Calculated properties

DFT (PBEsol) predicts that CaAg3Ga2 (Cmmm) has a lowest q = 0 optical phonon frequency ν$_{opt}$ (minus sign if imaginary) of 48.09 cm-1, an e-ph coupling constant of 0.512 and an electronic mean free path ℓ at 300 K of 8.481 nm.
hybrid DFT (HSE06) predicts that the indium gallium aluminum arsenide InGa$_{2}$AlAs$_{4}$ (Amm2, orthorhombic) (ε_[100] = -3%, uniaxial) has a lowest q = 0 optical phonon frequency ν$_{opt}$ (minus sign if imaginary) of 49.33 cm-1.